Simulation summary

orthorhombic Ti₅NbSi₆ (Immm), germanium dopant on a silicon site (GeSi) (site 1 of 3), 1 out of 12
functional: HSE06 hybrid DFT
substitution energy: 0.19 eV

monoclinic BiSc₄Se₂ (P2₁/m)
functional: optB88-vdW
density of states within about 0.4 eV of the Fermi level: 0.696 states/eV per atom

NbMoCu2Al8 (P312), neutral Cu vacancy (next to 9 Al and 3 Mo), 36-atom cell
functional: HSEsol
density of states within about 0.4 eV of the Fermi level: 0.410 states/eV per atom

monoclinic Fe₉Ta₂Sc (C2/m), lead dopant on a tantalum site (PbTa), 1 out of 6
functional: r2SCAN meta-GGA
remark: doubtful: it includes the strain energy of another functional's geometry
substitution energy: 1.01 eV

Zr3Ti3GaSb2 (P-62m), neutral Zr vacancy, 27-atom cell
functional: DFT-LDA
density of states within about 0.4 eV of the Fermi level: 0.819 states/eV per atom

monoclinic Zn₄Hg₂Cd₂Se₅S₃ (Pm)
functional: r2SCAN meta-GGA
remark: doubtful: it includes the strain energy of another functional's geometry
energy of mixing from CdHgZn2S4 and CdHgZn2Se4 in the R3m structure: 8.103 meV/atom

tetragonal Ga₃PtBa (I4mm)
functional: optB88-vdW
density of states within about 0.2 eV of the Fermi level: 0.489 states/eV per atom

tetragonal Bi₃Ca₄Ba₂F₂ (I4/mmm)
functional: r²SCAN+SOC
density of states within about 0.4 eV of the Fermi level: 0.530 states/eV per atom

cubic Sc₄Si₃ (I4̄3d), germanium dopant on a silicon site (GeSi), 1 out of 12
functional: HSE06 hybrid DFT
density of states within about 0.4 eV of the Fermi level: 0.366 states/eV per atom

AuPdSb₂, (101̄0) thin film, ca. 15 Å thick, outermost antimony exchanged for tin
functional: TASK
density of states within about 0.2 eV of the Fermi level: 0.365 states/eV per atom

tetragonal Mo₅W₂Ta (I4/mmm), vanadium dopant on a tungsten site, 1 out of 8
functional: DFT (PBEsol)
substitution energy: -0.25 eV

cubic Laves phase Cr₂Nb, silicon dopant on a chromium site (SiCr), 1 out of 16
functional: r2SCAN meta-GGA
lattice constant a: 6.910 Å
mean distance from the doped site to its 6 nearest neighbours: 2.482 Å
change in volume per atom: -0.153 %